Relaxed structures from a DFT study of Co on Sn's site in Zn2SnO4 (P4122)

They can include metastable forms and reference structures, such as a clean host or a free molecule. Learned potentials proposed many of the starting structures, and made any amorphous part.

A periodic cell (CoO160Sn39Zn80, charge +3), relaxed in r2SCAN:
280
Lattice="6.133 12.266 -8.6148 6.133 12.266 8.6148 12.266 -6.133 -8.6148" pbc="T T T"
O 18.361 7.706 -15.201
Zn 17.023 6.14 -15.085
O 16.833 3.217 -13.014
O 16.844 6.082 -12.996
O 16.816 9.34 -12.996
Sn 15.336 4.705 -12.928
O 13.836 6.078 -12.866
O 19.974 9.329 -12.854
Zn 18.392 10.894 -12.916
O 13.833 9.349 -12.829
Zn 16.838 7.685 -11.838
O 15.198 4.56 -10.858
Zn 13.644 0.005 -10.772
Sn 13.707 3.069 -10.773
O 12.329 4.568 -10.828
Zn 13.645 6.134 -10.768
Sn 13.702 9.198 -10.762
Sn 19.826 9.193 -10.774
O 12.316 10.709 -10.798
O 15.177 10.705 -10.835
O 18.456 10.698 -10.827
Zn 19.776 12.264 -10.766
O 12.33 1.564 -10.715
O 15.197 1.576 -10.685
O 12.318 7.708 -10.707
O 15.191 7.713 -10.681
O 18.453 7.693 -10.715
O 18.46 13.832 -10.711
O 21.327 13.838 -10.687
Zn 10.667 10.518 -9.827
Zn 10.707 4.573 -9.705
Zn 16.84 4.58 -9.693
Zn 16.844 10.702 -9.691
O 13.828 0.058 -8.666
O 13.844 2.926 -8.698
O 13.838 6.191 -8.669
O 7.724 9.052 -8.704
O 13.84 9.069 -8.689
O 19.96 12.324 -8.67
O 19.977 15.189 -8.696
Zn 12.223 -4.559 -8.626
O 10.703 0.068 -8.561
Zn 12.264 1.393 -8.615
Sn 15.336 1.44 -8.613
O 10.709 6.184 -8.56
O 16.837 6.194 -8.559
Sn 9.199 7.538 -8.617
Zn 12.275 7.5 -8.61
Zn 18.398 7.514 -8.613
Sn 15.335 7.569 -8.61
O 8.462 12.16 -8.61
O 9.931 12.159 -8.617
O 16.819 12.317 -8.557
O 13.76 12.375 -8.65
Zn 18.396 13.643 -8.615
Sn 15.336 13.698 -8.618
Sn 21.466 13.7 -8.617
Zn 12.315 13.834 -8.589
O 10.693 2.929 -8.538
O 10.676 9.05 -8.525
O 16.825 9.059 -8.527
O 16.822 15.189 -8.533
Zn 13.817 -1.531 -7.515
Zn 7.682 4.565 -7.543
Zn 13.832 4.574 -7.532
Zn 13.802 10.726 -7.534
Zn 19.949 10.701 -7.545
Zn 19.954 16.834 -7.543
Zn 7.727 10.526 -7.405
O 9.309 13.864 -6.684
O 12.133 13.795 -6.594
O 9.347 -4.555 -6.542
Zn 10.881 0.008 -6.459
O 9.342 1.578 -6.547
O 12.208 1.567 -6.517
O 15.479 1.58 -6.541
Sn 10.834 3.072 -6.463
Zn 10.894 6.132 -6.458
Zn 17.027 6.134 -6.456
O 6.082 7.709 -6.52
O 9.339 7.716 -6.546
O 12.217 7.705 -6.517
O 15.48 7.705 -6.538
O 18.341 7.699 -6.512
Sn 4.696 9.199 -6.466
Sn 16.965 9.198 -6.453
O 12.13 10.772 -6.47
Zn 17.021 12.259 -6.456
O 15.454 13.844 -6.55
O 18.334 13.825 -6.518
O 21.607 13.841 -6.545
Sn 10.772 15.332 -6.477
Sn 16.963 15.332 -6.463
Zn 17.025 18.399 -6.463
Sn 10.812 -3.057 -6.441
O 9.328 -1.569 -6.365
O 12.2 -1.57 -6.405
O 9.336 4.556 -6.382
O 12.212 4.57 -6.404
O 15.482 4.563 -6.368
Sn 10.845 9.193 -6.445
O 6.082 10.71 -6.428
O 15.462 10.686 -6.38
O 18.341 10.695 -6.396
Zn 10.738 12.3 -6.421
O 12.178 16.797 -6.44
O 15.473 16.824 -6.38
O 18.342 16.831 -6.408
O 21.62 16.839 -6.39
O 9.344 10.664 -6.321
Zn 7.697 1.554 -5.395
Zn 13.827 1.565 -5.387
Zn 7.693 7.679 -5.377
Zn 13.836 7.686 -5.383
Zn 7.707 13.818 -5.42
Zn 13.796 13.817 -5.415
Zn 19.956 13.817 -5.39
Zn 19.956 19.961 -5.38
O 10.694 -0.057 -4.36
O 4.552 3.196 -4.371
O 10.692 3.206 -4.392
O 16.84 3.216 -4.377
O 4.568 6.074 -4.363
O 10.708 6.074 -4.364
O 10.713 9.343 -4.375
O 16.832 9.335 -4.373
O 10.681 12.223 -4.358
O 16.839 12.198 -4.355
O 10.665 15.448 -4.414
O 16.82 15.469 -4.395
O 10.703 18.327 -4.367
O 16.834 18.332 -4.364
Zn 6.126 -1.368 -4.309
Sn 9.186 -1.423 -4.296
O 13.827 -0.057 -4.253
Sn 9.207 4.699 -4.313
Sn 15.345 4.704 -4.298
Zn 6.133 4.754 -4.307
Zn 12.275 4.753 -4.306
O 16.855 6.079 -4.336
Sn 9.207 10.817 -4.257
Sn 15.329 10.835 -4.312
Zn 6.137 10.891 -4.301
Zn 12.26 10.903 -4.323
Zn 18.4 10.87 -4.296
O 7.709 12.208 -4.27
O 13.818 12.21 -4.276
Sn 9.192 16.964 -4.302
Zn 12.261 17 -4.32
Sn 15.33 16.958 -4.313
Zn 18.403 17.017 -4.31
O 13.823 18.329 -4.265
O 7.683 -0.045 -4.228
O 7.706 3.2 -4.223
O 13.852 3.21 -4.22
O 7.699 6.068 -4.247
O 13.843 6.077 -4.245
O 7.71 9.335 -4.216
O 13.835 9.349 -4.235
O 19.958 12.197 -4.248
O 13.825 15.461 -4.246
O 19.982 15.472 -4.233
Zn 4.555 1.556 -3.18
Zn 10.717 1.564 -3.235
Zn 4.579 7.699 -3.238
Zn 10.719 7.683 -3.222
Zn 16.877 7.689 -3.204
Zn 10.699 13.828 -3.206
Zn 16.844 13.827 -3.236
Zn 16.844 19.948 -3.243
Zn 10.704 19.954 -3.238
Sn 7.583 3.069 -2.164
Sn 13.707 3.067 -2.15
O 2.936 4.577 -2.226
O 6.196 4.556 -2.201
O 9.066 4.556 -2.242
O 12.336 4.57 -2.207
O 15.213 4.559 -2.225
Zn 7.519 6.134 -2.152
Zn 13.663 6.132 -2.154
Sn 13.7 9.204 -2.158
O 6.194 10.701 -2.209
O 9.057 10.687 -2.208
O 12.327 10.705 -2.215
O 15.188 10.701 -2.244
O 18.484 10.667 -2.173
Zn 7.507 12.266 -2.151
Zn 13.642 12.268 -2.158
Sn 13.696 15.327 -2.165
O 9.055 16.815 -2.238
O 12.316 16.824 -2.221
O 15.185 16.818 -2.246
Zn 13.632 18.39 -2.164
Sn 13.689 21.457 -2.17
Zn 7.508 0.004 -2.136
O 9.053 1.572 -2.069
O 6.188 7.691 -2.096
O 9.063 7.711 -2.071
O 12.341 7.692 -2.097
O 15.22 7.725 -2.066
Sn 7.56 9.193 -2.143
Sn 19.889 9.201 -2.131
O 9.052 13.839 -2.069
O 12.322 13.828 -2.101
O 15.191 13.841 -2.077
O 12.318 19.967 -2.099
O 15.194 19.981 -2.072
O 6.167 1.566 -2.013
O 18.527 7.666 -2.012
O 2.953 1.601 -1.924
Zn 4.578 4.595 -1.096
Zn 10.715 4.577 -1.081
Zn 16.867 4.598 -1.071
Zn 10.726 10.709 -1.065
Zn 16.831 10.737 -1.092
Zn 10.706 16.839 -1.078
O 7.723 2.96 -0.082
O 7.7 6.201 -0.055
O 13.858 6.186 -0.057
O 7.709 9.054 -0.077
O 13.849 9.061 -0.087
O 7.695 12.329 -0.052
O 13.829 12.328 -0.055
O 7.704 15.189 -0.085
O 13.837 15.19 -0.09
O 13.822 18.449 -0.062
Co 3.065 1.652 0.004
O 1.651 2.865 -0.025
O 4.481 2.86 0.033
O 16.91 6.249 0.043
Zn 6.133 7.514 0.002
Zn 12.277 7.501 -0.002
Sn 9.209 7.569 -0.002
Sn 15.336 7.574 0.003
Sn 9.199 13.7 0.002
Zn 12.265 13.65 0
Sn 15.331 13.703 -0.004
Zn 12.261 19.77 -0.004
O 4.565 6.182 0.057
O 10.707 6.191 0.053
O 4.563 9.06 0.086
O 10.702 9.057 0.079
O 16.813 9.101 0.091
O 10.706 12.331 0.054
O 10.69 15.192 0.085
O 10.699 18.456 0.057
O 10.695 21.335 0.078
Zn 7.698 4.608 1.092
Zn 7.682 10.706 1.065
Zn 13.819 10.709 1.07
O 6.074 7.692 2.097
O 9.349 7.709 2.071
O 12.219 7.695 2.095
Sn 10.848 9.195 2.144
O 9.345 13.837 2.072
O 12.209 13.831 2.101
O 3.19 4.572 2.231
Zn 4.757 6.137 2.159
Sn 4.709 9.206 2.159
O 6.082 10.707 2.219
O 9.348 10.688 2.212
O 12.209 10.707 2.213
Zn 10.893 12.271 2.155
Sn 10.832 15.329 2.161
O 9.334 16.812 2.24
O 12.203 16.833 2.214
Zn 10.89 18.4 2.152
Zn 7.697 7.683 3.219
Zn 7.698 13.825 3.212
O 10.692 9.339 4.218
Sn 9.192 10.82 4.261
Zn 6.142 10.901 4.331
O 10.688 12.214 4.277
Sn 9.201 16.965 4.302
O 7.691 9.341 4.375
O 7.718 12.223 4.366
O 7.728 15.449 4.419
O 9.053 10.665 6.323
Zn 7.653 12.302 6.43
O 6.269 10.77 6.475

A periodic cell (CoO160Sn39Zn80, atomic moments summing to 1 μB), relaxed in r2SCAN:
280
Lattice="6.133 12.266 -8.6148 6.133 12.266 8.6148 12.266 -6.133 -8.6148" pbc="T T T"
Zn 17.02 6.134 -15.078
O 18.334 7.701 -15.136
O 16.832 3.21 -13.015
O 16.833 6.073 -12.98
O 16.817 9.339 -13.006
Sn 15.332 4.697 -12.925
O 13.833 6.073 -12.87
O 19.978 9.323 -12.854
Zn 18.4 10.888 -12.926
O 13.833 9.342 -12.831
Zn 16.838 7.691 -11.848
O 15.194 4.554 -10.854
Zn 13.642 -0.011 -10.763
Sn 13.701 3.062 -10.769
O 12.327 4.565 -10.823
Zn 13.644 6.135 -10.769
Sn 13.685 9.208 -10.759
Sn 19.829 9.189 -10.777
O 12.306 10.712 -10.795
O 15.186 10.691 -10.849
O 18.458 10.694 -10.827
Zn 19.775 12.261 -10.769
Sn 13.754 -3.096 -10.719
O 12.328 1.56 -10.714
O 15.197 1.576 -10.685
O 12.321 7.7 -10.712
O 15.189 7.718 -10.685
O 18.454 7.693 -10.716
O 18.458 13.83 -10.715
O 21.327 13.84 -10.684
Zn 10.702 4.584 -9.699
Zn 16.842 4.575 -9.696
Zn 16.839 10.71 -9.696
Zn 10.668 10.781 -9.672
O 13.837 0.046 -8.662
O 13.847 2.921 -8.697
O 13.832 6.194 -8.668
O 7.716 9.094 -8.692
O 13.842 9.062 -8.69
O 13.801 12.333 -8.664
O 19.961 12.323 -8.666
O 19.974 15.191 -8.698
Zn 12.327 -4.747 -8.583
O 10.701 0.06 -8.562
Zn 12.273 1.37 -8.613
Sn 15.338 1.424 -8.615
O 10.695 6.205 -8.565
O 16.833 6.191 -8.561
Zn 12.263 7.515 -8.615
Zn 18.401 7.508 -8.614
Sn 9.197 7.586 -8.617
Sn 15.334 7.568 -8.616
O 16.82 12.323 -8.557
O 10.542 12.449 -8.591
O 7.856 12.451 -8.63
Zn 12.207 13.65 -8.633
Zn 18.391 13.641 -8.617
Sn 15.314 13.695 -8.608
Sn 21.464 13.697 -8.613
O 10.688 2.933 -8.535
O 10.682 9.094 -8.534
O 16.823 9.063 -8.53
O 16.809 15.192 -8.531
Zn 7.73 10.785 -7.552
Zn 13.835 -1.59 -7.545
Zn 7.685 4.577 -7.541
Zn 13.825 4.572 -7.541
Zn 13.817 10.715 -7.535
Zn 19.954 10.701 -7.54
Zn 19.956 16.84 -7.542
O 9.308 13.811 -6.674
O 9.339 -4.553 -6.547
Sn 10.828 -3.063 -6.462
Zn 10.891 -0.001 -6.462
O 9.34 1.579 -6.547
O 12.206 1.567 -6.514
O 15.477 1.576 -6.543
Sn 10.833 3.07 -6.464
Zn 10.888 6.137 -6.465
Zn 17.025 6.132 -6.457
O 6.076 7.699 -6.517
O 9.343 7.716 -6.546
O 12.209 7.706 -6.517
O 15.476 7.708 -6.543
O 18.344 7.697 -6.51
Sn 4.713 9.208 -6.472
Sn 10.837 9.205 -6.464
Sn 16.969 9.197 -6.457
Zn 10.803 12.279 -6.509
Zn 17.026 12.261 -6.453
O 12.177 13.824 -6.549
O 15.463 13.841 -6.54
O 18.335 13.831 -6.515
O 21.609 13.847 -6.544
Sn 10.777 15.305 -6.506
Sn 16.961 15.333 -6.462
Zn 17.021 18.399 -6.461
O 9.333 -1.577 -6.376
O 12.211 -1.571 -6.416
O 9.335 4.557 -6.379
O 12.206 4.571 -6.409
O 15.475 4.554 -6.374
O 6.091 10.712 -6.432
O 9.34 10.685 -6.373
O 12.18 10.732 -6.434
O 15.471 10.686 -6.375
O 18.346 10.692 -6.393
O 12.173 16.799 -6.442
O 15.464 16.82 -6.382
O 18.338 16.832 -6.409
O 21.61 16.823 -6.382
Zn 7.694 1.555 -5.388
Zn 13.829 1.553 -5.39
Zn 7.696 7.688 -5.391
Zn 13.831 7.688 -5.388
Zn 7.717 13.815 -5.446
Zn 13.79 13.822 -5.409
Zn 19.959 13.812 -5.389
Zn 19.959 19.958 -5.386
O 10.699 -0.061 -4.361
O 4.551 3.19 -4.374
O 10.689 3.207 -4.392
O 16.828 3.207 -4.382
O 4.565 6.069 -4.359
O 10.7 6.076 -4.363
O 16.838 6.078 -4.351
O 10.694 9.345 -4.394
O 16.826 9.333 -4.382
O 10.691 12.216 -4.38
O 10.664 15.443 -4.425
O 16.818 15.472 -4.391
O 10.703 18.326 -4.362
O 16.828 18.34 -4.361
Zn 6.122 -1.366 -4.294
Sn 9.194 -1.432 -4.306
O 13.832 -0.063 -4.255
Sn 9.199 4.702 -4.309
Sn 15.337 4.701 -4.305
Zn 6.129 4.753 -4.299
Zn 12.268 4.759 -4.307
O 7.696 6.074 -4.251
O 13.835 6.074 -4.253
Sn 9.199 10.835 -4.306
Sn 15.332 10.834 -4.306
Zn 6.14 10.896 -4.318
Zn 12.263 10.908 -4.327
Zn 18.407 10.857 -4.28
O 7.705 12.215 -4.27
O 13.832 12.212 -4.261
O 16.845 12.194 -4.349
Sn 9.197 16.958 -4.313
Zn 12.257 16.989 -4.332
Sn 15.326 16.966 -4.313
Zn 18.397 17.023 -4.308
O 13.817 18.329 -4.263
O 7.695 -0.057 -4.247
O 7.71 3.203 -4.221
O 13.848 3.203 -4.224
O 7.712 9.338 -4.227
O 13.842 9.341 -4.231
O 19.96 12.194 -4.25
O 13.834 15.465 -4.233
O 19.98 15.466 -4.226
Zn 4.547 1.549 -3.167
Zn 10.709 1.559 -3.233
Zn 4.578 7.693 -3.238
Zn 10.716 7.697 -3.236
Zn 16.882 7.69 -3.206
Zn 10.708 13.823 -3.239
Zn 16.845 13.824 -3.235
Zn 10.708 19.95 -3.235
Zn 16.839 19.961 -3.231
Sn 7.566 3.064 -2.151
Sn 13.701 3.064 -2.155
O 2.935 4.559 -2.23
O 6.185 4.558 -2.192
O 9.059 4.555 -2.237
O 12.329 4.567 -2.206
O 15.198 4.555 -2.234
Zn 13.649 6.134 -2.153
Sn 7.567 9.197 -2.156
Sn 13.701 9.202 -2.159
O 6.195 10.7 -2.213
O 9.06 10.69 -2.239
O 12.325 10.702 -2.216
O 15.197 10.689 -2.237
O 18.491 10.665 -2.171
Zn 7.51 12.266 -2.159
Zn 13.642 12.265 -2.156
Sn 13.695 15.329 -2.157
O 9.058 16.811 -2.244
O 12.318 16.826 -2.219
O 15.186 16.822 -2.242
Zn 13.634 18.396 -2.158
Zn 7.509 0 -2.149
O 6.193 1.563 -2.086
O 9.059 1.576 -2.066
Zn 7.505 6.128 -2.15
O 6.193 7.698 -2.101
O 9.065 7.712 -2.073
O 12.331 7.699 -2.099
O 15.206 7.715 -2.073
O 18.487 7.69 -2.057
O 9.062 13.839 -2.073
O 12.321 13.829 -2.103
O 15.193 13.845 -2.074
O 12.322 19.968 -2.097
O 15.188 19.979 -2.072
Sn 13.695 21.468 -2.148
O 2.958 1.545 -1.933
Zn 4.555 4.541 -1.064
Zn 10.706 4.576 -1.081
Zn 16.846 4.585 -1.079
Zn 10.709 10.713 -1.083
Zn 16.848 10.71 -1.08
Zn 10.704 16.841 -1.082
O 7.693 2.926 -0.081
O 7.703 6.193 -0.052
O 13.851 6.194 -0.055
O 7.712 9.059 -0.084
O 13.853 9.059 -0.088
O 7.699 12.324 -0.055
O 13.832 12.326 -0.055
O 7.709 15.192 -0.087
O 13.842 15.196 -0.086
O 13.832 18.468 -0.053
Co 3.067 1.482 0.004
O 1.7 2.86 -0.04
O 4.434 2.859 0.046
Zn 6.133 7.503 0.001
Zn 12.278 7.507 0.004
Sn 9.205 7.567 -0.003
Sn 15.355 7.569 -0.006
Zn 12.265 13.643 0.001
Sn 9.2 13.699 -0.001
Sn 15.334 13.701 -0.004
Zn 12.265 19.779 0
O 4.569 6.178 0.051
O 10.706 6.193 0.053
O 16.865 6.203 0.053
O 4.559 9.058 0.085
O 10.693 9.064 0.083
O 16.838 9.066 0.084
O 10.7 12.324 0.055
O 10.688 15.195 0.086
O 10.699 18.455 0.054
O 10.689 21.328 0.076
Zn 7.679 4.571 1.072
Zn 7.687 10.706 1.073
Zn 13.818 10.705 1.071
O 6.073 7.692 2.102
O 9.34 7.713 2.07
O 12.207 7.701 2.102
O 9.338 13.838 2.072
O 12.208 13.829 2.1
O 3.194 4.559 2.233
Zn 4.754 6.123 2.151
Sn 4.707 9.199 2.159
Sn 10.833 9.203 2.155
O 6.079 10.701 2.219
O 9.336 10.691 2.239
O 12.206 10.704 2.214
Zn 10.887 12.268 2.16
Sn 10.833 15.326 2.162
O 9.335 16.81 2.246
O 12.203 16.83 2.214
Zn 10.886 18.398 2.157
Zn 7.693 7.688 3.229
Zn 7.696 13.817 3.235
O 10.687 9.342 4.227
Sn 9.196 10.835 4.308
Zn 6.137 10.906 4.334
O 10.691 12.216 4.271
Sn 9.198 16.956 4.316
O 7.706 9.34 4.395
O 7.707 12.217 4.387
O 7.733 15.44 4.429
O 6.22 10.73 6.44
O 9.058 10.685 6.377
Zn 7.592 12.278 6.521

A periodic cell (CoO64Sn15Zn32, charge +3), relaxed in HSE06 with forces of up to 0.15 eV/Å left:
112
Lattice="6.133 6.133 -8.6148 6.133 -6.133 -8.6148 -6.133 6.133 -8.6148" pbc="T T T"
Zn 4.741 6.125 -23.709
O 4.543 3.202 -21.621
O 4.564 6.062 -21.61
Zn 6.135 4.757 -21.539
O 7.723 3.198 -21.439
Zn 4.575 7.671 -20.473
O 2.932 4.563 -19.481
Sn 7.588 3.067 -19.391
O 6.219 4.556 -19.441
O 9.07 1.585 -19.283
O 2.925 7.726 -19.288
O 6.182 1.572 -19.239
O 2.946 1.659 -19.139
Zn 4.588 4.669 -18.405
O 7.663 0.098 -17.269
O 1.674 2.808 -17.258
O 7.73 2.952 -17.323
O 1.569 6.184 -17.282
O 1.599 9.051 -17.327
O 2.371 0.013 -17.196
O 10.734 0.099 -17.194
Sn 9.197 1.432 -17.23
Zn 6.238 1.539 -17.196
Co 3.064 1.734 -17.23
O 4.454 2.809 -17.203
O 4.563 6.183 -17.18
Sn 3.067 7.548 -17.228
Zn 1.542 4.672 -16.055
Zn 1.58 10.434 -15.958
O 3.179 1.662 -15.323
O 5.985 1.539 -15.22
O -0.053 1.574 -15.223
O 9.325 1.585 -15.178
O 3.205 7.726 -15.17
O 5.997 -1.511 -15.081
Sn -1.461 3.069 -15.072
O 6.032 4.528 -15.066
Zn -1.392 6.15 -15.07
Zn 4.763 6.141 -15.068
O -0.063 7.714 -15.126
Sn -1.454 9.189 -15.073
O 9.337 -1.579 -15
Zn 4.639 0.035 -14.998
Sn 4.655 3.076 -15.047
O -0.09 4.556 -15.021
O 3.199 4.564 -14.981
O -0.073 10.694 -15.034
O 3.222 -1.589 -14.945
Zn 7.677 1.543 -14.011
Zn 1.546 1.558 -14.031
Zn 1.554 7.672 -13.987
O 4.583 -2.931 -12.992
Sn 9.199 -1.432 -12.951
O 4.554 -0.059 -12.959
O -1.593 3.197 -13.023
O 4.54 3.197 -13.011
O 4.577 6.053 -12.962
Sn 3.078 -1.449 -12.884
Zn 6.127 -1.383 -12.933
O 1.584 -0.07 -12.899
O 7.687 -0.081 -12.885
O 7.681 3.202 -12.855
Sn 3.064 4.703 -12.898
Zn 6.137 4.749 -12.914
Zn -0.007 4.756 -12.923
O -1.587 6.064 -12.948
O 1.565 6.062 -12.852
O 7.723 -2.936 -12.837
O 1.588 3.202 -12.84
Zn 4.567 1.559 -11.813
Zn -1.551 7.691 -11.815
Zn 4.585 7.677 -11.835
O -3.222 4.543 -10.903
Sn 7.607 -3.056 -10.803
O 2.93 -1.582 -10.848
O 6.229 -1.604 -10.782
Zn 1.388 0.016 -10.776
Zn 7.499 0.008 -10.779
Sn 1.45 3.054 -10.773
Sn 7.556 3.064 -10.783
O 0.072 4.56 -10.814
O 2.926 4.553 -10.849
O 6.268 4.625 -10.765
Zn 1.387 6.125 -10.753
O 0.059 1.58 -10.722
O 2.925 1.58 -10.678
O 6.202 1.577 -10.709
O 6.276 -4.593 -10.627
Zn -1.581 4.301 -9.889
Zn 4.572 -1.516 -9.683
Zn 4.595 4.573 -9.687
Zn 6.024 -4.594 -8.651
O 1.572 0.087 -8.675
O 1.576 2.938 -8.713
O -2.371 6.148 -8.65
O 4.559 0.088 -8.558
Zn 0.011 1.384 -8.62
Zn 6.122 1.382 -8.612
Sn 3.065 1.459 -8.617
O 4.532 -3.181 -8.525
O -1.6 2.92 -8.52
O 4.553 2.939 -8.518
Zn 1.557 -1.517 -7.549
Zn 1.534 4.574 -7.545
O 3.206 1.579 -6.556
O -0.071 1.575 -6.522
Sn -1.426 3.062 -6.45
O 3.199 -1.582 -6.385
Zn 1.565 1.559 -5.42
Sn 3.052 -1.449 -4.35
O 1.577 -0.059 -4.272
Zn 1.492 0.037 -2.235

A periodic cell (CoO64Sn15Zn32, charge +3, net moment 2 μB), relaxed in HSE06 with forces of up to 0.22 eV/Å left:
112
Lattice="6.133 6.133 -8.6148 6.133 -6.133 -8.6148 -6.133 6.133 -8.6148" pbc="T T T"
Zn 4.749 6.13 -23.715
O 4.523 3.199 -21.613
O 4.557 6.058 -21.621
Zn 6.126 4.758 -21.524
O 7.72 3.197 -21.444
Zn 4.582 7.655 -20.491
O 2.927 4.581 -19.491
Sn 7.576 3.064 -19.393
O 6.211 4.559 -19.442
O 9.065 1.588 -19.282
O 2.943 7.751 -19.29
O 6.174 1.571 -19.236
O 2.927 1.63 -19.131
Zn 4.578 4.649 -18.385
O 7.66 0.103 -17.27
O 1.679 2.87 -17.264
O 7.732 2.955 -17.324
O 1.567 6.184 -17.29
O 1.595 9.033 -17.33
O 10.737 0.103 -17.192
Sn 9.199 1.431 -17.23
Zn 6.244 1.561 -17.187
Co 3.065 1.774 -17.231
O 4.45 2.869 -17.198
O 4.563 6.184 -17.172
Sn 3.065 7.532 -17.23
Zn 1.552 4.65 -16.076
Zn 1.55 10.256 -15.853
O 3.202 1.631 -15.331
O -0.045 1.571 -15.225
O 6 1.563 -15.204
O 9.331 1.587 -15.178
O 3.187 7.751 -15.171
O 5.989 -1.499 -15.081
Sn -1.447 3.064 -15.069
Sn 4.657 3.099 -15.074
O 6.048 4.545 -15.069
Zn -1.387 6.146 -15.073
Zn 4.764 6.148 -15.061
O -0.063 7.727 -15.121
Sn -1.476 9.185 -15.061
O 9.323 -1.583 -14.997
O -0.082 4.559 -15.02
O 3.203 4.58 -14.97
O -0.089 10.681 -15.01
O 3.211 -1.567 -14.949
Zn 4.709 0.072 -14.898
Zn 1.55 1.559 -14.033
Zn 7.682 1.555 -14.01
Zn 1.548 7.656 -13.971
O 4.574 -2.921 -12.998
Sn 9.186 -1.43 -12.95
O -1.59 3.197 -13.018
O 4.552 3.197 -13.026
O 4.584 6.061 -12.958
Sn 3.069 -1.449 -12.873
Zn 6.131 -1.405 -12.907
O 1.585 -0.066 -12.898
O 4.554 -0.064 -12.92
O 7.679 -0.071 -12.889
Sn 3.076 4.704 -12.896
Zn 6.132 4.728 -12.94
Zn 0.004 4.758 -12.938
O -1.587 6.067 -12.949
O 7.71 -2.937 -12.821
O 1.607 3.199 -12.849
O 7.689 3.213 -12.848
O 1.572 6.059 -12.84
Zn 4.573 1.579 -11.808
Zn -1.553 7.692 -11.814
O -3.214 4.566 -10.899
Sn 7.606 -3.033 -10.774
O 2.921 -1.586 -10.842
O 6.215 -1.587 -10.778
Zn 1.383 0.013 -10.774
Zn 7.499 0.016 -10.786
Sn 1.472 3.053 -10.787
Sn 7.566 3.074 -10.779
O 0.085 4.548 -10.837
O 2.94 4.551 -10.849
O 6.274 4.634 -10.766
O 0.06 1.594 -10.726
O 2.931 1.574 -10.676
O 6.208 1.59 -10.712
Zn 1.381 6.13 -10.747
O 6.262 -4.569 -10.643
Zn -1.553 4.122 -9.994
Zn 4.564 -1.514 -9.68
Zn 4.599 4.58 -9.68
Zn 6.019 -4.572 -8.66
O 1.573 0.088 -8.678
O 1.58 2.939 -8.72
O -2.429 6.084 -8.657
O 4.557 0.088 -8.555
Zn 0.011 1.378 -8.618
Zn 6.119 1.378 -8.614
Sn 3.065 1.456 -8.615
O -3.707 6.083 -8.575
O 4.532 -3.177 -8.524
O -1.597 2.9 -8.517
O 4.551 2.939 -8.514
Zn 1.566 -1.514 -7.553
Zn 1.532 4.58 -7.553
O 3.199 1.574 -6.556
O -0.079 1.59 -6.52
Sn -1.436 3.074 -6.452
O 3.208 -1.586 -6.391
Zn 1.557 1.578 -5.424
Sn 3.062 -1.449 -4.361
O 1.576 -0.064 -4.312
Zn -1.552 1.555 -3.222
Zn 1.422 0.073 -2.334

A periodic cell (CoO64Sn15Zn32, charge +1, net moment 2 μB), relaxed in HSE06 with forces of up to 0.19 eV/Å left:
112
Lattice="6.133 6.133 -8.6148 6.133 -6.133 -8.6148 -6.133 6.133 -8.6148" pbc="T T T"
Zn 4.728 6.127 -23.693
O 4.554 3.195 -21.626
O 4.557 6.05 -21.59
Zn 6.138 4.75 -21.538
O 7.728 3.205 -21.446
Zn 4.571 7.681 -20.466
O 2.941 4.546 -19.474
Sn 7.59 3.07 -19.386
O 6.21 4.552 -19.426
O 6.219 1.569 -19.32
O 9.08 1.586 -19.292
O 2.922 7.728 -19.293
O 2.987 1.57 -19.12
Zn 4.57 4.574 -18.315
O 7.683 0.083 -17.28
Zn 6.112 1.413 -17.256
O 1.72 2.838 -17.284
O 7.712 2.927 -17.327
O 1.579 6.205 -17.278
O 1.593 9.095 -17.324
O 10.712 0.08 -17.185
O 1.752 0.204 -17.231
O 4.37 0.212 -17.248
Zn 0.023 1.404 -17.21
Sn 9.2 1.436 -17.232
Co 3.072 1.46 -17.229
O 4.424 2.846 -17.178
O 4.552 6.208 -17.186
Sn 3.064 7.589 -17.234
Zn 1.563 4.573 -16.149
O 3.138 1.577 -15.346
O 6.008 1.552 -15.172
O 9.316 1.586 -15.173
O 3.211 7.731 -15.174
Zn 4.7 0.002 -15.083
O -0.09 1.569 -15.145
Sn -1.46 3.069 -15.079
Sn 4.641 3.059 -15.126
O 6.031 4.531 -15.068
Zn -1.385 6.138 -15.078
Zn 4.751 6.133 -15.081
O -0.066 7.705 -15.127
Sn -1.429 9.198 -15.078
O 3.229 -1.56 -14.984
O 9.339 -1.593 -14.98
O 6.045 -1.547 -15.05
O 3.191 4.549 -14.991
O -0.077 4.551 -15.04
O -0.058 10.704 -15.045
Zn 1.529 1.55 -14.03
Zn 7.653 1.545 -14.013
Zn 1.561 7.683 -14
O 4.518 3.167 -13.062
O 4.568 -2.926 -13.013
O 4.56 -0.07 -12.983
O -1.595 3.204 -13.019
O 4.57 6.047 -12.972
O -1.584 6.062 -12.957
Sn 9.197 -1.452 -12.92
Sn 3.076 -1.445 -12.914
Zn 6.134 -1.398 -12.911
O 1.584 -0.071 -12.893
O 7.695 -0.087 -12.878
Sn 3.069 4.683 -12.93
Zn 6.131 4.736 -12.936
Zn -0.006 4.75 -12.927
O 1.575 6.051 -12.876
O 7.747 -2.966 -12.789
O 1.578 3.196 -12.837
O 7.696 3.205 -12.836
Zn 4.569 1.55 -11.843
Zn -1.535 7.683 -11.818
O 2.937 -1.58 -10.861
O 2.925 4.54 -10.871
O -3.227 4.565 -10.869
O 6.235 -1.603 -10.779
Zn 1.384 0.005 -10.772
Zn 7.515 -0.002 -10.768
Sn 1.43 3.062 -10.768
Sn 7.559 3.063 -10.771
O 0.058 4.57 -10.804
O 6.22 4.583 -10.801
Zn 1.403 6.128 -10.773
O 6.251 -4.578 -10.678
Sn 7.624 -3.079 -10.725
O 0.064 1.572 -10.723
O 2.925 1.586 -10.681
O 6.2 1.569 -10.718
Zn 4.583 -1.55 -9.681
Zn -1.595 4.585 -9.721
Zn 4.576 4.575 -9.69
O 1.574 0.078 -8.669
O 1.581 2.934 -8.71
O 4.557 0.079 -8.566
Zn 0.001 1.382 -8.623
Sn 3.064 1.448 -8.621
Zn 6.132 1.382 -8.612
O 4.554 -3.207 -8.523
O 4.549 2.932 -8.522
O -1.595 2.962 -8.522
Zn 1.549 -1.549 -7.554
Zn -4.54 4.596 -7.519
Zn 1.556 4.579 -7.545
O 3.208 1.587 -6.559
O -0.068 1.572 -6.517
Sn -1.426 3.067 -6.46
O 3.194 -1.579 -6.376
Zn 1.565 1.549 -5.392
Sn 3.057 -1.445 -4.323
O 1.572 -0.07 -4.25
Zn -1.522 1.546 -3.222
Zn 1.433 0.001 -2.145
